KLaSn2O6 in Fm-3m / DFT-PBEsol / calculated minimum direct band gap 0.984 eV